With r²SCAN+rVV10, we obtain for parallel bilayer GaSe-type AlTe, AbbA BccB to AbbA CaaC sliding pathway (sites labeled bottom to top, uppercase for anions and lowercase for cations) a cell parameter a (kept at the isolated-layer value) of 4.077 Å.
Calculations on a bilayer of GaSe-type Ga2SSe (Se-Ga-Ga-S from the bottom) on HfS2 sliding from AbC AccA to AbC BaaB stacking (sites lettered from the bottom, anions in capitals, strained to a common lattice) with DFT (LDA) (remark: not checked against measurements) yield an a of 3.593 Å, a change in electrostatic potential difference across the slab (vacuum above minus vacuum below) of -99.6 mV, a switchable P_2D (half the absolute change in vertical dipole per area) of 0.441 pC/m, an E_barrier for interlayer sliding out of AbC AccA stacking of 24.81 meV per unit cell, a sliding barrier per area out of AbC AccA stacking of 2.219 meV Å⁻² and a sliding barrier out of AbC BaaB stacking of 2.85 meV per unit cell.
With rev-vdW-DF2, we obtain for 4L GaSe (AbbA BccB CaaC BccB stacking) (sites labeled bottom to top, uppercase for anions and lowercase for cations) (remark: not checked against measurements) a cell parameter a (kept at the isolated-layer value) of 3.783 Å, a dipole potential step (upper vacuum relative to lower vacuum) of -23.7 mV and a vertical electric polarisation P_2D (upwards taken as positive) of -0.210 pC/m.
With r²SCAN+rVV10, we obtain for monolayer CuBiP2S6 with a CuInP2S6-type structure (polar-start relaxation, P pointing up) an a of 6.250 Å.
Calculations on a bilayer of PtSSe (Se-Pt-S from the bottom) on GaS sliding from AbbA BaC to AbbA CbA stacking (registry given bottom first, anions in caps, strained to a shared lattice constant a) with r²SCAN+rVV10 (remark: not checked against measurements) yield an a of 3.591 Å, an ε_biax(GaS layer) of 0.40 %, an in-plane strain of the PtSSe layer (Se-Pt-S from the bottom), biaxial of -0.44 %, a size of the electrostatic potential jump across an isolated PtSSe layer strained to this lattice of 0.737 V, a change in electrostatic potential difference across the slab (vacuum above minus vacuum below) of -57.9 mV and a switchable P_2D (half the absolute change in vertical dipole per area) of 0.256 pC/m.
Calculations on a parallel bilayer of WSi2N4 sliding from AbBcBbA BcCaCcB to AbBcBbA CaAbAaC stacking (at -2% biaxial strain, sites lettered from the bottom, anions in capitals) with r²SCAN+rVV10 (remark: not checked against measurements) yield a lattice constant (fixed at the monolayer value under this strain) of 2.837 Å, a change in electrostatic potential difference across the slab (vacuum above minus vacuum below) of -212.6 mV, a switchable P_2D (half the absolute change in vertical dipole per area) of 0.941 pC/m, an interlayer binding energy per unit area of 27.42 meV Å⁻², an E_barrier for interlayer sliding of 10.90 meV per unit cell and an E_barrier/A for interlayer sliding of 1.563 meV Å⁻².
With optB86b-vdW, we obtain for a 6-layer stack of BN in Ab Bc Ab Bc Ca Ab stacking (sites labeled bottom to top, uppercase for anions and lowercase for cations) (remark: not checked against measurements) a cell parameter a (kept at the isolated-layer value) of 2.510 Å, a dipole potential step (upper vacuum relative to lower vacuum) of 431.2 mV and a vertical electric polarisation P_2D (upwards taken as positive) of 3.818 pC/m.
Calculations on a bilayer of GaSe-type Ga2SeTe (Te-Ga-Ga-Se from the bottom) on ZrSe2 sliding from AbC AbbA to AbC BccB stacking (registry given bottom first, anions in caps, strained to a shared lattice constant a) with rev-vdW-DF2 (remark: not checked against measurements) yield an a of 3.856 Å.
Calculations on a parallel-oriented bilayer of CdBr2 undergoing interlayer sliding from AbC AbC to AbC BcA order (sites labeled bottom to top, uppercase for anions and lowercase for cations) with r²SCAN+rVV10 yield a cell parameter a (kept at the isolated-layer value) of 3.966 Å.
Calculations on a bilayer of GaSe-type GaInS2 (S-Ga-In-S from the bottom) on SnSe2 sliding from AbC AccA to AbC BaaB stacking (sites lettered from the bottom, anions in capitals, strained to a common lattice) with DFT (LDA) (remark: not checked against measurements) yield an a of 3.712 Å, a change in electrostatic potential difference across the slab (vacuum above minus vacuum below) of -74.0 mV, a switchable P_2D (half the absolute change in vertical dipole per area) of 0.328 pC/m, an E_barrier for interlayer sliding out of AbC AccA stacking of 16.39 meV per unit cell, a sliding barrier per area out of AbC AccA stacking of 1.374 meV Å⁻² and a sliding barrier out of AbC BaaB stacking of 14.18 meV per unit cell.
With DFT-r2SCAN, we obtain for α-In2Se3-type AlGaTe3 QL, atomic order Te-Al-Te-Ga-Te (bottom first) (relaxed from a polar starting structure with the fourfold-coordinated metal at the bottom and the sixfold-coordinated one on top) (remark: not checked against measurements; the polar form is unstable; another form is lower than the polar one) an a of 4.118 Å, a geometric thickness (between the outermost planes of atomic centers) of 6.89 Å, a central-anion displacement above the metal mid-height of 0.395 Å, a vertical electric polarisation P_2D (upwards taken as positive) of -8.52 pC/m and a change in electrostatic potential from the vacuum below to the vacuum above of -0.963 V.
With DFT (LDA), we obtain for a bilayer of HfSSe (Se-Hf-S from the bottom) on ZrS2 sliding from AbC AcB to AbC BaC stacking (sites lettered from the bottom, anions in capitals, strained to a common lattice) (remark: not checked against measurements) an a of 3.613 Å, a change in electrostatic potential difference across the slab (vacuum above minus vacuum below) of -187.2 mV, a switchable P_2D (half the absolute change in vertical dipole per area) of 0.829 pC/m, a sliding energy barrier from AbC AcB stacking of 15.85 meV per unit cell, a sliding barrier normalized by interface area, out of AbC AcB stacking of 1.402 meV Å⁻² and a sliding energy barrier from AbC BaC stacking of 7.73 meV per unit cell.
With r²SCAN+rVV10, we obtain for AP-stacked bilayer MgCl2 along the sliding path from AbC AcB to AbC BaC (sites labeled bottom to top, uppercase for anions and lowercase for cations) a cell parameter a (kept at the isolated-layer value) of 3.613 Å.
Calculations on a bilayer of H-WSTe (Te-W-S from the bottom) on H-WSTe (S-W-Te from the bottom) sliding from AbA BaB to AbA CbC stacking (sites labeled bottom to top, uppercase for anions and lowercase for cations) with rev-vdW-DF2 (remark: not checked against measurements) yield a cell parameter a (kept at the isolated-layer value) of 3.346 Å.
Calculations on a 5-layer stack of H-MoTe2 in AbA BcB AbA BcB CaC stacking (sites labeled bottom to top, uppercase for anions and lowercase for cations) with optB86b-vdW (remark: not checked against measurements) yield a cell parameter a (kept at the isolated-layer value) of 3.518 Å, a dipole potential step (upper vacuum relative to lower vacuum) of -114.1 mV and a vertical electric polarisation P_2D (upwards taken as positive) of -1.01 pC/m.
Calculations on a bilayer of GaSe-type GaInS2 (S-Ga-In-S from the bottom) on HfSe2 sliding from AbC AccA to AbC BaaB stacking (sites lettered from the bottom, anions in capitals, strained to a common lattice) with r²SCAN+rVV10 (remark: not checked against measurements) yield an a of 3.728 Å, an ε_biax(HfSe2 layer) of -0.54 %, a biaxial strain of the GaSe-type GaInS2 (S-Ga-In-S from the bottom) layer of 0.51 %, a magnitude of the electrostatic potential step across a lone GaSe-type GaInS2 layer on this lattice of 0.381 V, a change in electrostatic potential difference across the slab (vacuum above minus vacuum below) of -53.7 mV and a switchable P_2D (half the absolute change in vertical dipole per area) of 0.238 pC/m.